Computed values

* Sr2Pb2Cu3CmO8 (space group No. 10): r²SCAN+U formation energy -1.93 eV per atom
* NiPtRhZr (space group No. 47): r2SCAN meta-GGA formation energy -0.82 eV per atom
* Ba2Co4Si5 (space group No. 63): r2SCAN meta-GGA formation energy -0.39 eV per atom
* ZrPtCuIn (space group F-43m): r2SCAN meta-GGA formation energy -0.67 eV per atom
* Cu3Ir2 (space group No. 166): r2SCAN meta-GGA formation energy 0.07 eV per atom
* Al2Ba2Sn5 (space group No. 123): r2SCAN meta-GGA formation energy -0.33 eV per atom
* La2ZnTiO6 (lanthanum zinc titanate) (space group No. 148): r2SCAN meta-GGA formation energy -3.26 eV per atom
* Co4P4Sc3 (space group No. 71): r2SCAN meta-GGA formation energy -1.07 eV per atom
* Cl4CuV (space group No. 10): r²SCAN+U+rVV10 formation energy -1.19 eV per atom
* HgP2 (space group P43212): r2SCAN meta-GGA formation energy -0.01 eV per atom
* AlMnNbRu (space group No. 216): r2SCAN meta-GGA formation energy -0.43 eV per atom
* BaCl8Na2Pu (space group No. 10): r²SCAN+rVV10 formation energy -2.31 eV per atom
* AlIn2Pd3Zr3 (space group No. 38): r2SCAN meta-GGA formation energy -0.72 eV per atom
* BiBr6Cs2Na (space group No. 225): r²SCAN+rVV10 formation energy -1.56 eV per atom
* Ir3Pu2Zn (space group No. 166): r2SCAN meta-GGA formation energy -0.66 eV per atom
* Na2Pd(SO4)2 (space group P-1): r2SCAN meta-GGA formation energy -1.59 eV per atom
* Au2Sn4Sr3 (space group No. 12): r2SCAN meta-GGA formation energy -0.70 eV per atom
* Ge4LaMn4Y (space group No. 123): r2SCAN meta-GGA formation energy -0.62 eV per atom
* CaMg2Pt (space group Pnma): r2SCAN meta-GGA formation energy -0.68 eV per atom
* Au5Zn (space group No. 65): r2SCAN meta-GGA formation energy -0.09 eV per atom
* C16H10BrF3N2O (space group P-1): r²SCAN+rVV10 formation energy -0.22 eV per atom
* Co5Pt4 (space group No. 139): r2SCAN meta-GGA formation energy -0.11 eV per atom
* In3KS5 (space group No. 12): r2SCAN meta-GGA formation energy -0.94 eV per atom
* CrSi2Ti (space group No. 55): r2SCAN meta-GGA formation energy -0.49 eV per atom
* Tl3PaF8 (space group Pm-3m): r2SCAN meta-GGA formation energy -3.05 eV per atom
* EuPd2Si2 (space group No. 139): r2SCAN meta-GGA formation energy -0.85 eV per atom
* Ca3Ni4Ge4 (space group I-43m): r2SCAN meta-GGA formation energy -0.57 eV per atom
* Ba2Ga2As2P (space group C2/m): r²SCAN+rVV10 formation energy -0.88 eV per atom
* Cu2O4Zn (space group No. 156): r2SCAN meta-GGA formation energy -0.87 eV per atom
* CuO6Pd3 (space group No. 65): r²SCAN+U formation energy -0.66 eV per atom
* Pd5SbSe2 (space group No. 139): r²SCAN+rVV10 formation energy -0.34 eV per atom
* PtZn2 (space group No. 62): r2SCAN meta-GGA formation energy -0.50 eV per atom